[HSE06 on r2SCAN geometries] amorphous indium gallium zinc oxide with an atomic ratio of In:Ga:Zn = 2:1:1, O atom (bonded to 3 In and 1 Ga; 2.62 Å from the defect) at an O vacancy (charge 0; the missing O was bonded to 1 In, 2 Ga and 1 Zn; nearest metals Ga at 1.6 Å, Ga at 1.6 Å, In at 2.2 Å, Zn at 2.4 Å and In at 3.7 Å) (remark: such values missed their lab check; a learned potential made the glass; the sign means little, as η is near 1): ¹⁷O quadrupole coupling constant (C_Q) = -2.40 MHz
[r2SCAN] amorphous indium gallium zinc oxide with an atomic ratio of In:Ga:Zn = 1:4:1, O atom (bonded to 3 In; 2.74 Å from the defect) at interstitial H (charge +1; as a hydroxyl; nearest metals Ga at 2.2 Å, Zn at 2.4 Å, Ga at 2.7 Å, In at 2.8 Å and In at 2.9 Å) (remark: such values missed their lab check; a learned potential made the glass): ¹⁷O quadrupole coupling constant (C_Q) = 5.76 MHz, asymmetry parameter η of the electric field gradient tensor = 0.40
[LAK on r2SCAN geometries] amorphous indium gallium zinc oxide with an atomic ratio of In:Ga:Zn = 3:1:1, O atom (bonded to 1 In, 1 Ga and 2 Zn; to 2 In, 1 Ga and 2 Zn without the defect; 2.73 Å from the defect) at interstitial H (charge -1; as H on metal; nearest metals Zn at 1.7 Å, In at 1.8 Å, Zn at 2.8 Å, Ga at 3.1 Å and In at 3.2 Å) (remark: such values missed their lab check; a learned potential made the glass; usually not the lowest form at this charge): ¹⁷O quadrupole coupling constant (C_Q) = 2.87 MHz
[LAK on r2SCAN geometries] In-Ga-O in the amorphous phase (In:Ga at. ratio 1:1), O atom (bonded to 3 Ga; 3.60 Å from the defect) at an O vacancy (charge +2; the missing O was bonded to 2 In and 2 Ga; nearest metals Ga at 2.0 Å, Ga at 2.1 Å, In at 2.4 Å, In at 2.5 Å and Ga at 3.2 Å) (remark: such values missed their lab check; a learned potential made the glass): ¹⁷O quadrupole coupling constant (C_Q) = 5.66 MHz
[r2SCAN] amorphous In-Ga oxide (In:Ga = 2:1), O atom (bonded to 2 In and 1 Ga; 2.57 Å from the defect) at interstitial H (charge +1; as a hydroxyl; nearest metals Ga at 2.4 Å, In at 2.6 Å, Ga at 2.9 Å, In at 2.9 Å and In at 3.1 Å) (remark: such values missed their lab check; a learned potential made the glass): ¹⁷O quadrupole coupling constant (C_Q) = 4.34 MHz, asymmetry parameter η of the electric field gradient tensor = 0.75
[HSE06 on r2SCAN geometries] amorphous In-Ga-Zn oxide (In:Ga:Zn = 5:1:3), O atom (bonded to 2 In and 1 Ga; 2.68 Å from the defect) at interstitial H (charge -1; as a hydroxyl; nearest metals Zn at 2.6 Å, In at 2.6 Å, Ga at 2.6 Å, Zn at 2.6 Å and Ga at 2.7 Å) (remark: such values missed their lab check; a learned potential made the glass; it may ionize in a larger cell; metals trap two of the electrons, and in HSE06 such forms are almost never as stable as charge +1; includes a lasting rearrangement of the glass; the sign means little, as η is near 1): ¹⁷O quadrupole coupling constant (C_Q) = 5.28 MHz
[LAK on r2SCAN geometries] amorphous indium gallium zinc oxide with an atomic ratio of In:Ga:Zn = 3:2:1, O atom (bonded to 3 In and 1 Zn; 3.14 Å from the defect) at interstitial H (charge -1; as a hydroxyl; nearest metals Ga at 2.4 Å, Ga at 2.5 Å, In at 2.6 Å, In at 2.9 Å and Ga at 3.3 Å) (remark: such values missed their lab check; a learned potential made the glass; metals trap two of the electrons, and in HSE06 such forms are almost never as stable as charge +1): ¹⁷O quadrupole coupling constant (C_Q) = -2.13 MHz
[r2SCAN with semicore states] In-Zn-O in the amorphous phase (In:Zn at. ratio 2:1), O atom (bonded to 4 In at 2.08 to 2.31 Å), defect-free, melt-quenched sample 4 (remark: such values missed their lab check; a learned potential made the glass): ¹⁷O quadrupole coupling constant (C_Q) = -2.55 MHz
[HSE06 on r2SCAN geometries] amorphous Ga2O3, O atom (bonded to 3 Ga; 2.67 Å from the defect) at an O vacancy holding one H (charge +1; as H on metal; the missing O was bonded to 3 Ga; nearest metals Ga at 1.9 Å, Ga at 2.1 Å, Ga at 2.1 Å, Ga at 3.0 Å and Ga at 3.2 Å) (remark: such values missed their lab check; a learned potential made the glass): ¹⁷O quadrupole coupling constant (C_Q) = 5.49 MHz
[LAK on r2SCAN geometries] In-Zn-O in the amorphous phase (In:Zn at. ratio 5:1), O atom (bonded to 3 In and 1 Zn at 2.04 to 2.28 Å), defect-free, melt-quenched sample 6 (remark: such values missed their lab check; a learned potential made the glass): ¹⁷O quadrupole coupling constant (C_Q) = -2.89 MHz
[r2SCAN] Ga-Zn-O in the amorphous phase (Ga:Zn at. ratio 5:1), O atom (bonded to 3 Ga; 2.89 Å from the defect) at an O vacancy holding one H (charge -1; as H on metal; the missing O was bonded to 3 Ga and 1 Zn; nearest metals Ga at 1.6 Å, Ga at 1.7 Å, Ga at 2.3 Å, Zn at 2.6 Å and Ga at 3.4 Å) (remark: such values missed their lab check; a learned potential made the glass; metals trap two of the electrons): ¹⁷O quadrupole coupling constant (C_Q) = 4.01 MHz, asymmetry parameter η of the electric field gradient tensor = 0.41
[r2SCAN] In-Ga-O in the amorphous phase (In:Ga at. ratio 1:2), O atom (bonded to 2 In and 2 Ga; 3.65 Å from the defect) at an O vacancy (charge +2; the missing O was bonded to 1 In and 2 Ga; nearest metals Ga at 2.1 Å, In at 2.1 Å, Ga at 2.2 Å, Ga at 2.6 Å and Ga at 3.4 Å) (remark: such values missed their lab check; a learned potential made the glass; the sign means little, as η is near 1): ¹⁷O quadrupole coupling constant (C_Q) = -1.45 MHz, asymmetry parameter η of the electric field gradient tensor = 0.96
[LAK on r2SCAN geometries] amorphous In-Ga-Zn oxide (In:Ga:Zn = 10:1:1), O atom (bonded to 3 In and 1 Ga; 3.68 Å from the defect) at interstitial H (charge -1; as a hydroxyl; nearest metals In at 2.5 Å, In at 2.7 Å, In at 2.8 Å, Ga at 2.8 Å and Ga at 2.9 Å) (remark: such values missed their lab check; a learned potential made the glass; it may ionize in a larger cell; metals trap two of the electrons, and in HSE06 such forms are almost never as stable as charge +1): ¹⁷O quadrupole coupling constant (C_Q) = 2.86 MHz
[r2SCAN] amorphous In-Zn oxide (In:Zn = 1:1), O atom (bonded to 4 In; 3.28 Å from the defect) at interstitial H (charge -1; as a hydroxyl; nearest metals In at 2.6 Å, In at 2.7 Å, In at 3.2 Å, In at 3.2 Å and In at 3.4 Å) (remark: such values missed their lab check; a learned potential made the glass; it may ionize in a larger cell; metals trap two of the electrons, and in HSE06 such forms are almost never as stable as charge +1): ¹⁷O quadrupole coupling constant (C_Q) = -2.23 MHz, asymmetry parameter η of the electric field gradient tensor = 0.89
[r2SCAN] Ga-Zn-O in the amorphous phase (Ga:Zn at. ratio 1:2), O atom (bonded to 4 Zn; 3.10 Å from the defect) at an O vacancy holding one H (charge -1; as H on metal; the missing O was bonded to 4 Zn; nearest metals Zn at 1.7 Å, Zn at 2.0 Å, Zn at 2.3 Å, Zn at 2.7 Å and Zn at 3.3 Å) (remark: such values missed their lab check; a learned potential made the glass; it may ionize in a larger cell; metals trap two of the electrons, and in HSE06 such forms are almost never as stable as charge +1; includes a lasting rearrangement of the glass): ¹⁷O quadrupole coupling constant (C_Q) = -2.32 MHz, asymmetry parameter η of the electric field gradient tensor = 0.57
[r2SCAN] In-Ga-O in the amorphous phase (In:Ga at. ratio 3:1), O atom (bonded to 1 In and 2 Ga; 2.79 Å from the defect) at interstitial H (charge -1; as H on metal; nearest metals Ga at 1.6 Å, In at 2.4 Å, In at 3.1 Å, In at 3.3 Å and Ga at 3.6 Å) (remark: such values missed their lab check; a learned potential made the glass; usually not the lowest form at this charge; includes a lasting rearrangement of the glass; the sign means little, as η is near 1): ¹⁷O quadrupole coupling constant (C_Q) = -4.90 MHz, asymmetry parameter η of the electric field gradient tensor = 0.91
[LAK on r2SCAN geometries] In-Zn-O in the amorphous phase (In:Zn at. ratio 1:3), O atom (bonded to 1 In and 3 Zn at 1.95 to 2.14 Å), defect-free, melt-quenched sample 7 (remark: such values missed their lab check; a learned potential made the glass): ¹⁷O quadrupole coupling constant (C_Q) = 1.53 MHz
[r2SCAN with semicore states] amorphous In2O3, O atom (bonded to 3 In at 2.09 to 2.14 Å), defect-free, quenched sample 7 (remark: such values missed their lab check; a learned potential made the glass): ¹⁷O quadrupole coupling constant (C_Q) = 4.15 MHz
[r2SCAN with semicore states] amorphous In-Ga oxide (In:Ga = 1:5), O atom (bonded to 3 Ga at 1.86 to 1.96 Å) (the lower in coupling of 2 such), defect-free, quenched sample 7 (remark: such values missed their lab check; a learned potential made the glass): ¹⁷O quadrupole coupling constant (C_Q) = 5.04 MHz
[HSE06 on r2SCAN geometries] amorphous indium gallium zinc oxide with an atomic ratio of In:Ga:Zn = 1:3:6, O atom (bonded to 1 In and 2 Ga; 3.26 Å from the defect) at an O vacancy holding one H (charge +1; as H on metal; the missing O was bonded to 1 In, 1 Ga and 2 Zn; nearest metals Zn at 1.9 Å, Zn at 2.0 Å, Ga at 2.4 Å, In at 2.4 Å and Zn at 2.9 Å) (remark: such values missed their lab check; a learned potential made the glass): ¹⁷O quadrupole coupling constant (C_Q) = 4.74 MHz
[r2SCAN] Ga-Zn-O in the amorphous phase (Ga:Zn at. ratio 1:5), O atom (bonded to 4 Zn; 2.29 Å from the defect) at an O vacancy holding one H (charge +1; as H on metal; the missing O was bonded to 1 Ga and 3 Zn; nearest metals Ga at 1.7 Å, Zn at 2.0 Å, Zn at 2.3 Å, Zn at 2.4 Å and Zn at 3.4 Å) (remark: such values missed their lab check; a learned potential made the glass): ¹⁷O quadrupole coupling constant (C_Q) = 2.56 MHz, asymmetry parameter η of the electric field gradient tensor = 0.65
[r2SCAN] amorphous indium gallium zinc oxide with an atomic ratio of In:Ga:Zn = 5:1:6, O atom (bonded to 1 In, 1 Ga and 1 Zn; 2.82 Å from the defect) at an O vacancy holding one H (charge +1; as H on metal; the missing O was bonded to 4 Zn; nearest metals Zn at 1.9 Å, Zn at 1.9 Å, Zn at 1.9 Å, Zn at 2.2 Å and Ga at 3.4 Å) (remark: such values missed their lab check; a learned potential made the glass): ¹⁷O quadrupole coupling constant (C_Q) = 4.75 MHz, asymmetry parameter η of the electric field gradient tensor = 0.31
[LAK on r2SCAN geometries] amorphous indium gallium zinc oxide with an atomic ratio of In:Ga:Zn = 4:1:1, O atom (bonded to 3 In; to 3 In and 1 Ga without the defect; 3.03 Å from the defect) at an O vacancy with one H 3.2 Å away (charge -1; as H on metal; the missing O was bonded to 2 In, 1 Ga and 1 Zn; the metals nearest to the vacant site are Ga at 1.5 Å, In at 1.9 Å, In at 2.1 Å, Ga at 3.7 Å and In at 3.8 Å) (remark: such values missed their lab check; a learned potential made the glass; it may ionize in a larger cell; metals trap two of the electrons, and in HSE06 such forms are almost never as stable as charge +1; includes a lasting rearrangement of the glass): ¹⁷O quadrupole coupling constant (C_Q) = -4.98 MHz
[HSE06 on r2SCAN geometries] In-Zn-O in the amorphous phase (In:Zn at. ratio 1:2), O atom (bonded to 4 Zn; 3.28 Å from the defect) at an O vacancy holding one H (charge -1; as H on metal; the missing O was bonded to 5 Zn; nearest metals Zn at 1.8 Å, Zn at 1.9 Å, Zn at 2.1 Å, Zn at 2.2 Å and Zn at 2.3 Å) (remark: such values missed their lab check; a learned potential made the glass; it may ionize in a larger cell; metals trap two of the electrons, and in HSE06 such forms are almost never as stable as charge +1): ¹⁷O quadrupole coupling constant (C_Q) = 2.76 MHz